compound; case; theory; Si displacement from the ideal lattice site [Å]
sphalerite zinc telluride; Si substitutional on Zn (Si_Zn), neutral, Si relaxed off-center, resembling a vacancy-interstitial pair; r²SCAN; 1.78